Simulation summary

crystal & space group & case & measured & theory & remark & surface energy γ [J/m2] \\
\hline
(101) tetragonal Ru2Al3 surface & I4/mmm & 6.0 Å thick layer & - & BLYP & - & 1.88 \\
(001) B1 GaP surface & - & 5.1 Å thick layer & GaP (F-43m): surface energy = 1.5 J/m² (single crystal, (110) face, indentation bend fracture) & PBEsol+D3(BJ) & doubtful: it includes the strain energy of another functional's geometry & 0.91 \\
(010) orthorhombic CdSiN2 surface & Pna21 & 6.7 Å thick layer & - & SevenNet-0 (machine-learned potential) & - & 1.49 \\
(100) orthorhombic Ba2CdP2 surface & Cmc21 & 8.9 Å thick layer & - & BLYP & doubtful: it includes the strain energy of another functional's geometry & 0.69 \\
(100) tetragonal CuZrP2 surface & P4/nmm & 5.3 Å thick layer & - & DFT-PBEsol & - & 1.63 \\
(0001) trigonal Nb4Mo3Ru2 surface & P-3m1 & 8.2 Å thick layer & - & rVV10 & doubtful: it includes the strain energy of another functional's geometry & 3.55 \\
(110) tetragonal TaFe4Al3 surface & P4/mmm & 8.3 Å thick layer & - & PET-OMat-S (machine-learned potential) & - & 2.03 \\
(10-10) hexagonal FrMnBr3 surface & P63/mmc & 13.2 Å thick layer & - & DFT-PBEsol & not the ground state & 0.10 \\
(100) orthorhombic SrCuO2 surface & - & 3.6 Å thick layer & - & MACE-MPA-0 (machine-learned potential) & - & 0.67 \\
Pt5Ni & P-62m & (10-10) surface, 8.1 Å film & - & DFT-r2SCAN & doubtful & 1.98 \\
(001) orthorhombic Sr2Au surface & Pnnm & 9.0 Å thick layer & - & DFT-HSE06 & doubtful: it includes the strain energy of another functional's geometry & 0.49 \\
Ca4Ga2Al & R-3m & (10-11) surface, 4.4 Å film & - & DFT (LDA) & doubtful: it includes the strain energy of another functional's geometry & 0.81 \\
(11-20) hexagonal Au2Sb surface & P63/mmc & 4.2 Å thick layer & - & rev-vdW-DF2 & doubtful: it includes the strain energy of another functional's geometry & 0.69 \\
Y4ZnC2Bi & P-6m2 & (11-20) surface, 3.6 Å film & - & MACE-MPA-0 (machine-learned potential) & - & 0.78 \\
Co5GaAl4 & P4/mmm & (110) surface, 8.0 Å film & - & DFT-PBEsol & - & 2.30 \\
Sc4ZrRh5 & P4/mmm & (101) surface, 12.4 Å film & - & vdW-DF & doubtful: it includes the strain energy of another functional's geometry & 2.04 \\
(110) tetragonal ZrInSn2 surface & P4/mmm & 8.2 Å thick layer & - & mBEEF & doubtful: it includes the strain energy of another functional's geometry & 0.67 \\
(10-10) rhombohedral InTeS2 surface & R-3m & 10.9 Å thick layer & - & DFT-r2SCAN & - & 0.34 \\
(11-20) trigonal NaRhS2 surface & P-3m1 & 5.4 Å thick layer & - & DFT-HSE06 & doubtful: it includes the strain energy of another functional's geometry & 1.17 \\
(100) tetragonal Cs3H2F surface & I4/mmm & 6.5 Å thick layer & - & DFT-HSE06 & - & 0.23 \\
(10-10) hexagonal YScIr surface & P-62m & 18.3 Å thick layer & - & DFT-PBEsol & - & 1.25 \\
(100) tetragonal Y2AuSi2 surface & P4/mbm & 10.2 Å thick layer & - & DFT (LDA) & doubtful: it includes the strain energy of another functional's geometry & 1.68 \\
TiTaC2 & P-3m1 & (10-10) surface, 8.9 Å film & - & SevenNet-l3i5 (machine-learned potential) & - & 3.46 \\
(100) orthorhombic In2Te surface & Cmcm & 4.3 Å thick layer & - & r²SCAN+SOC & doubtful: it includes the strain energy of another functional's geometry & 0.31 \\
(001) orthorhombic La2Au4Ag3 surface & Fmmm & 7.2 Å thick layer & - & MACE-MPA-0 (machine-learned potential) & - & 0.70 \\
(100) tetragonal Hg3SeTe2 surface & I-4m2 & 4.5 Å thick layer & - & rSCAN & doubtful: it includes the strain energy of another functional's geometry & 0.12 \\
(101) tetragonal ordered Ba1.5Ca0.5Mg surface & P4/mmm & 8.2 Å thick layer & - & DFT (LDA) & doubtful: it includes the strain energy of another functional's geometry & 0.52 \\
(11-20) rhombohedral AuIn2Sn2Sb surface & R-3m & 10.8 Å thick layer & - & DFT-PBEsol & - & 0.38 \\
Ta5W & P4/mmm & (110) surface, 6.9 Å film & - & EAM (force field) & - & 2.04 \\
MgSc5Ir4 & P4/mmm & (110) surface, 6.6 Å film & - & PET-MAD-S 1.6 (machine-learned potential) & - & 1.69 \\
(11-20) hexagonal Be2Hf surface & P6/mmm & 9.4 Å thick layer & - & DFT-PBEsol & - & 2.76 \\
(0001) trigonal Cu3In2 surface & P-3m1 & 21.5 Å thick layer & - & vdW-DF3-opt1 & doubtful: it includes the strain energy of another functional's geometry & 1.11 \\